First-principles data

Formula	Functional	Specific interfacial energy [J/m²]
β-Ga2O3(100) covered by Mg2Y	DFT (r2SCAN)	-4.70
Hf2Pd on ZnSe(001)	DFT (r2SCAN)	-0.01
H-terminated diamond(111) covered by TaGe2	DFT (r2SCAN)	0.81
ZnO(10-10) covered by IrGe	DFT (r2SCAN)	1.31
Si(110) covered by Ni2Ge	DFT (r2SCAN)	0.10
CdS(10-10) covered by VPd3	DFT (r2SCAN)	0.81
AlN(000-1) covered by Rh2P	DFT (r2SCAN)	2.51
AlN(0001) covered by MoNi4	DFT (r2SCAN)	2.30
β-Ga2O3(100) covered by V3B2	DFT (r2SCAN)	0.18
InP(001) covered by RhSi	DFT (r2SCAN)	1.23
GaN(0001) covered by WP2	DFT (r2SCAN)	1.86
6H-SiC(000-1) covered by Zr3Cu4Si2	DFT (r2SCAN)	1.12
3C-SiC(110) covered by YNi	DFT (r2SCAN)	1.09
TiRu on GaAs(001)	DFT (r2SCAN)	1.21
Sm on AlGaSb2(001)	DFT (r2SCAN)	-2.65
4H-SiC(0001) covered by PdTe2	DFT (r2SCAN)	1.23